crystal, space group, case, functional, remark, result
chalcopyrite CuBS2, -, ε_biax = +2.25% in the (100) plane, r²SCAN, -, E(ε) − E(0) 8.145 meV/atom; mean in-plane normal stress in the tension-positive convention 4.050 GPa
Ba2Ir2Zn, Immm, -, r2SCAN+D3(BJ)-ATM, -, E_f -0.26 eV per atom
Co1 Cr1 Fe1 Sn1, F-43m, -, PBEsol, doubtful, E_f 0.20 eV per atom
Al3PAsSb, Cm, +4.5% shear strain between [010] and [001], PBEsol, without LO-TO splitting, ω_max(Γ) 415 cm-1
Ca1 Ge1 N1, P4/nmm, -, r²SCAN, -, ab-plane electron-phonon resistivity at 300 K 15.03 μΩ cm; phonon-limited resistivity along the c axis at 300 K 221.2 μΩ cm; dimensionless electron–phonon coupling λ_el-ph 0.596; electronic mean free path at T = 300 K 8.588 nm
Cu3 La2 Ni1, Pmm2, -, HSE06, -, computed band gap 0.00 eV
Au3 Ge1, Pm-3m, -, vdW-DF3-opt2, doubtful, average electron speed at the Fermi level 8.984 10⁵ m/s
Al4 P4 S1 Zn1, R3m, -, HSE06, -, E_f -0.78 eV per atom